DFT results

Calculations on hexagonal Mg3BN3 with r2SCAN+U, scaled to measurement yield a r²SCAN+U emission energy Eem of Mn²⁺ of 2.23 eV.
With r2SCAN+U, scaled to measurement, we obtain for orthorhombic MgInO4B [Pnma] a r²SCAN+U emission energy Eem of Mn²⁺ of 1.87 eV.
With r2SCAN+U, scaled to measurement, we obtain for monoclinic Ga2YLaCa2O8 [P2_1/m] a r²SCAN+U emission energy Eem of Mn²⁺ of 1.88 eV.
With r2SCAN+U, scaled to measurement, we obtain for tetragonal SnMg2S4 [P4_122] a r²SCAN+U emission energy Eem of Mn²⁺ of 2.12 eV.
With r2SCAN+U, scaled to measurement, we obtain for hexagonal CaSiTeO6 [P6_322] a r²SCAN+U emission energy Eem of Mn²⁺ of 2.71 eV.
Calculations on orthorhombic AlZn2LiO4 [Pmn2_1] with r2SCAN+U, scaled to measurement yield a r²SCAN+U emission energy Eem of Mn²⁺ of 2.40 eV.
With r2SCAN+U, scaled to measurement, we obtain for orthorhombic SrLi2Br4 [Imma] a r²SCAN+U emission energy Eem of Mn²⁺ of 2.06 eV.
Calculations on orthorhombic Zn5OS4 [Cmc2_1] (ion: Mn2+) with r2SCAN+U, scaled to measurement yield a r²SCAN+U emission energy Eem of Mn²⁺ of 2.39 eV.